First-principles data

gas-phase reaction ZrCl(OMe)3 → Zr(OMe)3 + Cl; PBE0-D3(BJ) (remark: not checked against measurements); DH_298 (bond dissociation enthalpy): 497.5 kJ/mol; reaction entropy at 298 K and 1 bar: 151 J/(mol K)
the gas-phase reaction BCl2(StBu) → BCl2 + StBu; CCSD(T)//PBE0-D3(BJ) (remark: not checked against measurements); DH_298 (bond dissociation enthalpy): 424.3 kJ/mol
gas-phase reaction Ba(OtBu)2 → Ba(OtBu) + OtBu; r²SCAN-D4//PBE0-D3(BJ) (remark: not checked against measurements); DH_298 (bond dissociation enthalpy): 377.3 kJ/mol
gas-phase reaction SiMe3(CH2Ph) → SiMe3 + CH2Ph; ωB97M-V//PBE0-D3(BJ); DH_298 (bond dissociation enthalpy): 344.4 kJ/mol; ΔG_rxn at 298 K and 1 bar: 290 kJ/mol; ΔG_rxn at 500 K and 1 bar: 250 kJ/mol; ΔG_rxn at 700 K and 1 bar: 210 kJ/mol
gas-phase reaction VCl3(SMe) → VCl3 + SMe; ωB97M-V//PBE0-D3(BJ) (remark: not checked against measurements; unsure, as CCSD(T) disagrees); DH_298 (bond dissociation enthalpy): 192.9 kJ/mol; ΔG_rxn at 298 K and 1 bar: 144 kJ/mol; ΔG_rxn at 500 K and 1 bar: 110 kJ/mol; ΔG_rxn at 700 K and 1 bar: 76 kJ/mol
gas-phase reaction ZnClI → ZnI + Cl; ωB97M(2)//PBE0-D3(BJ); DH_298 (bond dissociation enthalpy): 422.7 kJ/mol
gas-phase reaction Sn(C5Me5)2 → Sn(C5Me5) + C5Me5; ωB97M-V//PBE0-D3(BJ) (remark: not checked against measurements); DH_298 (bond dissociation enthalpy): 234.1 kJ/mol; ΔG_rxn at 298 K and 1 bar: 172 kJ/mol; ΔG_rxn at 500 K and 1 bar: 127 kJ/mol; ΔG_rxn at 700 K and 1 bar: 82 kJ/mol
gas-phase reaction WF5(hmds) → WF5 + hmds, hmds: bis(trimethylsilyl)amido; ωB97M-V//PBE0-D3(BJ) (remark: not checked against measurements; unsure, as CCSD(T) disagrees); DH_298 (bond dissociation enthalpy): 340.5 kJ/mol; ΔG_rxn at 298 K and 1 bar: 266 kJ/mol; ΔG_rxn at 500 K and 1 bar: 216 kJ/mol; ΔG_rxn at 700 K and 1 bar: 167 kJ/mol